Calculated properties

CdZnTe2 (space group P3m1) (-0.5% biaxial strain in the (0001) plane) was studied in PET-MAD-S 1.6 (machine-learned potential), where its lowest zone-center optical phonon frequency (negative if imaginary) equals 34.43 cm⁻¹.
YSc2GaN4 (space group I4/mmm) was studied in PET-OMAD-S (machine-learned potential), where its lowest zone-center optical phonon frequency (negative if imaginary) equals -144.8 cm⁻¹.
Within PBEsol, SiGe3C4 (space group P-43m) (+1.5% biaxial strain in the (111) plane) is found to have a lowest zone-center optical phonon frequency (negative if imaginary) of 210.1 cm⁻¹, a mean electronic dielectric constant ε∞ of 7.949 and a direction-averaged n(0) of 2.819.
TiW2CN2 (space group Amm2) was studied in PET-OMat-S (machine-learned potential), where its lowest zone-center optical phonon frequency (negative if imaginary) equals 130.0 cm⁻¹.
Within r2SCAN, In2AlAs2Sb (space group P3m1) (at 3 GPa) is found to have a lowest zone-center optical phonon frequency (negative if imaginary) of 33.24 cm⁻¹.
TaWCN (space group R3m) was studied in MACE-MPA-0 (machine-learned potential), where its lowest zone-center optical phonon frequency (negative if imaginary) equals 45.76 cm⁻¹.
TiGeO4 (space group Pnc2) was studied in PBE, where its lowest zone-center optical phonon frequency (negative if imaginary) equals 147.1 cm⁻¹, its mean electronic dielectric constant ε∞ equals 6.012 and its direction-averaged n(0) equals 2.452.
PbSe (space group Cmcm) was studied in GFN1-xTB (tight binding) (remark: doubtful: it relaxed to a cell whose proportions differ from the given one's by over 8%), where its lowest zone-center optical phonon frequency (negative if imaginary) equals 25.59 cm⁻¹.
Within PET-OMat-S (machine-learned potential), AgTlSe2 (space group R3m) is found to have a lowest zone-center optical phonon frequency (negative if imaginary) of 25.47 cm⁻¹.
NaSbTe2 (space group R-3m) (+1.2% uniaxial strain along [0001]) was studied in CHGNet 0.3.0 (machine-learned potential), where its lowest zone-center optical phonon frequency (negative if imaginary) equals 36.93 cm⁻¹.
Within PET-MAD-S 1.6 (machine-learned potential), TiWC (space group P3m1) (at 2.5 GPa) is found to have a lowest zone-center optical phonon frequency (negative if imaginary) of 174.4 cm⁻¹.
Within LDA, a freestanding sheet of C (+1% uniaxial strain in its plane, at right angles to a shortest lattice vector) is found to have a lowest zone-center optical phonon frequency (negative if imaginary) of 894.4 cm⁻¹.
CdBe4Se5 (space group I-4m2) was studied in SevenNet-0+D3(BJ) (machine-learned potential), where its lowest zone-center optical phonon frequency (negative if imaginary) equals 39.39 cm⁻¹.
Within PBEsol, BaSrF4 (space group P4/nmm) (+1% biaxial strain in the (001) plane) is found to have a lowest zone-center optical phonon frequency (negative if imaginary) of 63.17 cm⁻¹, a mean electronic dielectric constant ε∞ of 2.347, a direction-averaged n(0) of 1.532 and a birefringence n∥ − n⊥ relative to the optic axis of -0.004.
MgAl2HfO6 (space group P-3m1) was studied in MACE-MPA-0 (machine-learned potential), where its lowest zone-center optical phonon frequency (negative if imaginary) equals 109.0 cm⁻¹.
In3As2Sb (space group I-4m2) was studied in MACE-MPA-0 (machine-learned potential), where its lowest zone-center optical phonon frequency (negative if imaginary) equals 47.38 cm⁻¹.
Within CHGNet 0.3.0 (machine-learned potential), Ga2PAs (space group P3m1) (at 4.5 GPa) is found to have a lowest zone-center optical phonon frequency (negative if imaginary) of 55.92 cm⁻¹.
Within r2SCAN, WAl (space group P-6m2) is found to have a lowest zone-center optical phonon frequency (negative if imaginary) of 182.2 cm⁻¹.
Within LDA, a sheet of GeSnSe4 (+2.4% biaxial strain in its plane) is found to have a lowest zone-center optical phonon frequency (negative if imaginary) of 63.51 cm⁻¹.
Within MACE-MPA-0 (machine-learned potential), Ba3ZrHf2O9 (space group P-3m1) is found to have a lowest zone-center optical phonon frequency (negative if imaginary) of 84.72 cm⁻¹.
Within EAM (force field), NiMo (space group P-6m2) is found to have a lowest zone-center optical phonon frequency (negative if imaginary) of 90.61 cm⁻¹.
Within PBEsol, LiAgCl2 (space group R-3m) is found to have a lowest zone-center optical phonon frequency (negative if imaginary) of 82.43 cm⁻¹.
Within PET-OMat-S (machine-learned potential), ZrTa3Si4 (space group Pmmm) is found to have a lowest zone-center optical phonon frequency (negative if imaginary) of -95.01 cm⁻¹.
merenskyite (PdTe2) was studied in rev-vdW-DF2, where its lowest zone-center optical phonon frequency (negative if imaginary) equals 71.08 cm⁻¹.